HSE06 on r²SCAN+rVV10 geometries gives polar orthorhombic (Pca21) HfO2 with Al on 6.25% of the cation sites and F on 3.12% of the anion sites (stress-free, one quasi-random Hf30Al2O62F2 cell, uniform polarization reversal with oxygen crossing the cation planes, through Pbcm) (remark: not checked against measurements) a ferroelectric switching energy barrier of 182.0 meV per formula unit.
HSE06 on r²SCAN+rVV10 geometries predicts that polar orthorhombic (Pca21) HfO2 with Al on 6.25% of the cation sites and compensating vacancies on 1.56% of the O sites ((111) epitaxial film, biaxial strain of +2%, alloy modelled by one Hf30Al2O63 SQS, spatially uniform switching via a tetragonal structure) (remark: not checked against measurements; the tetragonal structure is distorted) has a ferroelectric switching energy barrier of 42.7 meV per formula unit.
HSE06 on r²SCAN+rVV10 geometries predicts that polar orthorhombic (Pca21) HfO2 with Lu on 12.5% of the cation sites and compensating vacancies on 3.12% of the O sites (no applied stress, one quasirandom Hf28Lu4O62 supercell, lowest-energy route found for polarity inversion of 32 f.u., path unconstrained) (remark: not checked against measurements) has a ferroelectric switching energy barrier of 31.3 meV per formula unit.
r²SCAN+rVV10 gives AlN (wurtzite), Gd content 16.7% of cation sites ((0001) film, -2% biaxial strain, one Al40Gd8N48 SQS, lowest-barrier unconstrained switching path found, 48 f.u.) (remark: not checked against measurements) a ferroelectric switching energy barrier of 73.0 meV per formula unit.